According to DD-PBE0 on HSE06 geometries, Re on Ga's site in wurtzite GaN (P63mc) (charge +1, spin 1/2, about Cs symmetry, nucleus: Ga with 4 N at 1.94 to 1.97 Å, 3.34 Å from the atom with the most spin) has an e²qQ/h for ⁶⁹Ga of -4.04 MHz and an atomic spin population (Voronoi partitioning) of 0.002 electrons.
According to HSE06 hybrid DFT, a nearest-neighbor V_O–Be_Ga pair in β-Ga2O3 (C2/m) (charge 0, spin 1/2, on the Ga site with 4 O at a mean 1.84 Å and the O site with 3 Ga at a mean 1.91 Å, about Cs symmetry, nucleus: Ga with 5 O at 1.93 to 2.07 Å, with the most spin, mean of 2 alike) (remark: this charge is never the stable one) has an e²qQ/h for ⁶⁹Ga of 23.9 MHz, an asymmetry of the EFG tensor of 0.16, an atomic spin population (Voronoi partitioning) of 0.240 electrons, an integrated s spin density inside the atomic PAW sphere of 0.061 electrons, a PAW-sphere p spin population of the atom of 0.046 electrons and a d-projected spin magnetization within the atom's PAW sphere of 0.011 electrons.